Computed values

diffusion of the pair of substitutional S and a vacancy on Si sites along the (103)[010] symmetric tilt grain boundary in C11b WSi2 by DFT-PBEsol (remark: not checked against measurements) -> segregation energy referenced to the identical defect in bulk WSi2 (negative values favor segregation) -1.12 eV